Calculated properties

compound	functional	result
gas-phase F2(H3C)Si–OCH3	OrbMol (a learned potential, on PBE0 structures)	bond energy E(Si–O) 5.365 eV; ΔEr (reaction with F atom) -1.515 eV
gas-phase H2(HO)Si–OH	CCSD(T) at the basis limit	bond energy E(Si–O) 5.714 eV; ΔEr (reaction with F atom) -1.212 eV
gas-phase H3Si–OSi(OH)3	OrbMol (a learned potential, on PBE0 structures)	bond energy E(Si–O) 5.638 eV; ΔEr (reaction with F atom) -0.597 eV; ΔE for the reaction with a CF radical -0.962 eV
gas-phase F3Si–OCH3	ωB97M-V (PySCF, def2-TZVPD)	bond energy E(Si–O) 5.399 eV; ΔEr (reaction with F atom) -1.626 eV
gas-phase HF2Si–OSiH3	OrbMol (a learned potential, on PBE0 structures)	bond energy E(Si–O) 6.092 eV; ΔEr (reaction with F atom) -0.701 eV